## HfO2 [Pca21], N on O's site next to interstitial H, charge -1, spin 1/2, on the O site with 3 Hf at a mean 2.10 Å, about C1 symmetry, nucleus: Hf with 6 O at 2.03 to 2.25 Å and 1 N at 2.17 Å, 3.53 Å from the atom with the most spin
DD-PBE0 on HSE06 geometries results
remark: hardly checked against measurements for such a metal; this charge is never the stable one; the electron may be partly the host's own; the orbital term is left out, and may be large; the isotropic part lacks core polarization
¹⁷⁷Hf Fermi contact hyperfine interaction: 17.2 MHz
¹⁷⁷Hf dipolar HFC A$_{dip}$ (A∥ = A$_{iso}$ + 2A_dip): 0.41 MHz

## HfZrO$_{4}$ [Pc], W$_\text{Hf}$-Al$_\text{Zr}$ pair, polar orthorhombic phase, Hf and Zr in alternate (001) planes, charge -1, spin 1, about C1 symmetry, nucleus: Hf with 7 O at 2.05 to 2.25 Å, 3.53 Å from the atom with the most spin
r2SCAN on HSE06 geometries results
remark: hardly checked against measurements for such a metal; the isotropic part lacks core polarization
¹⁷⁷Hf Fermi contact hyperfine interaction: 4.51 MHz
¹⁷⁷Hf dipolar HFC A$_{dip}$ (A∥ = A$_{iso}$ + 2A_dip): 0.29 MHz

## HfSiO$_{4}$ [I4$_{1}$/amd], Y$_\text{Hf}$-P$_\text{Si}$ pair, charge -1, spin 1/2, about C1 symmetry, nucleus: Hf with 8 O at 2.08 to 2.28 Å, 3.45 Å from the atom with the most spin
PBEsol on HSE06 geometries results
remark: this charge is never the stable one; the isotropic part lacks core polarization
¹⁷⁷Hf Fermi contact hyperfine interaction: -6.11 MHz
¹⁷⁷Hf dipolar HFC A$_{dip}$ (A∥ = A$_{iso}$ + 2A_dip): 0.36 MHz